Calculated properties

Ta(NMe2)5 adsorbed on α-quartz SiO2(0001) with 9.7 geminal silanols per nm², molecular adsorbate, areal density 0.70 nm⁻² by ωB97M-V//r2SCAN+rVV10 (remark: the same calculation in r2SCAN+rVV10 missed its lab check) -> ΔE$_{ads}$ (negative means binding) -0.84 eV
cyclo-CH$_{2}$CH$_{2}$CH$_{2}$CHCH/IrAl(110) (Al/Ir termination) by rev-vdW-DF2 (remark: this method missed its lab check) -> binding energy to the surface (negative if bound) -1.40 eV, formation energy w.r.t. CH$_{4}$(g) + H$_{2}$(g) 3.40 eV
SiH$_{2}$I$_{2}$/CoSi$_{2}$(111), clean surface, Si-Co-Si trilayer termination, molecular adsorbate, areal density 0.91 nm⁻² by r2SCAN+rVV10 (remark: not checked against measurements; at best metastable, as a reacted form is lower in r2SCAN+rVV10) -> ΔE$_{ads}$ (negative means binding) -0.62 eV
MoF4 adsorbed on Mo(110) by RPBE//rev-vdW-DF2 (remark: the same calculation in rev-vdW-DF2 missed its lab check) -> binding energy to the surface (negative if bound) -2.77 eV, ΔE$_{f}$ (vs. Mo(s), HF(g), H$_{2}$(g)) -2.80 eV
HCl adsorbed on the hydroxylated bixbyite Y$_{2}$O$_{3}$ (111) surface (3.1 bridging OH nm⁻²), molecular adsorbate, areal density 0.52 nm⁻² by RPBE-D3//r2SCAN+rVV10 (remark: not checked against measurements; at best metastable, as a reacted form is lower in r2SCAN+rVV10) -> ΔE$_{ads}$ (negative means binding) -0.23 eV
N$_{2}$/Rh(211) by RPBE//rev-vdW-DF2 (remark: the same calculation in rev-vdW-DF2 missed its lab check) -> binding energy to the surface (negative if bound) -0.47 eV, formation energy w.r.t. NH$_{3}$(g) + H$_{2}$(g) 1.14 eV
Cr(CO)6 adsorbed on hydroxylated anatase TiO2(001), with 4.7 terminal OH per nm², coverage 0.78 per nm², intact by rev-vdW-DF2//r2SCAN+rVV10 (remark: not checked against measurements; the real surface's reconstruction is left out) -> ΔE$_{ads}$ (negative means binding) -0.42 eV
H2O2 adsorbed on fluorinated monoclinic ZrO2(-111), with 18.0 F per nm², coverage 0.75 per nm², intact by ωB97M-V//r2SCAN+rVV10 (remark: not checked against measurements; the surface is metastable, as it has a lower form; a bond of the surface opens) -> ΔE$_{ads}$ (negative means binding) -1.04 eV
adsorbed Cl$_{2}$ on Si(111):H with every surface Si site bearing one H, molecular adsorbate, areal density 0.87 nm⁻² by RPBE-D3//r2SCAN+rVV10 (remark: not checked against measurements; at best metastable, as a reacted form is lower in r2SCAN+rVV10) -> ΔE$_{ads}$ (negative means binding) -0.20 eV
XeF2 adsorbed on hydroxylated wurtzite ZnO(10-10), with 3.0 terminal OH, 3.0 bridging OH and 3.0 H2O per nm², coverage 0.75 per nm², intact by rev-vdW-DF2//r2SCAN+rVV10 (remark: not checked against measurements; at best metastable, as a reacted form is lower in r2SCAN+rVV10) -> ΔE$_{ads}$ (negative means binding) -0.37 eV
SiI$_{4}$ on the Si-precovered (7.3 atoms nm⁻²), Si-terminated tetragonal MoSi$_{2}$(112) surface, 1.24 nm² of surface per periodic cell by rev-vdW-DF2 (remark: this method missed its lab check on clean surfaces; the search may have missed a lower arrangement of the layer) -> binding energy to the surface (negative if bound) -0.90 eV
TaCl$_{5}$(ads) on clean Ru(0001), molecular adsorbate, areal density 0.99 nm⁻² by r2SCAN+rVV10 (remark: this method missed its lab check) -> ΔE$_{ads}$ (negative means binding) -4.08 eV
SiMe3(OH) adsorbed on Si0.5Ge0.5(100)-(2×1), with one H on each dimer atom, molecular adsorbate, areal density 0.82 nm⁻² by RPBE-D3//r2SCAN+rVV10 (remark: not checked against measurements; one random arrangement of the alloy) -> ΔE$_{ads}$ (negative means binding) -0.39 eV
otherwise bare TiN(100) slab with adsorbed methanol, molecular adsorbate, areal density 0.86 nm⁻² by RPA@PBEsol//r2SCAN+rVV10 (remark: not checked against measurements) -> ΔE$_{ads}$ (negative means binding) -0.69 eV
SiCl$_{4}$ adsorbed on the clean TaC(100) surface, molecular adsorbate, areal density 0.78 nm⁻² by rev-vdW-DF2 (remark: the same calculation in r2SCAN+rVV10 missed its lab check) -> ΔE$_{ads}$ (negative means binding) -2.43 eV
B2H6 adsorbed on bare Ge(100), with buckled dimers (p(2×2)), coverage 0.78 per nm², intact by RPBE-D3//r2SCAN+rVV10 (remark: the same calculation in r2SCAN+rVV10 missed its lab check; at best metastable, as a reacted form is lower in r2SCAN+rVV10) -> ΔE$_{ads}$ (negative means binding) -0.28 eV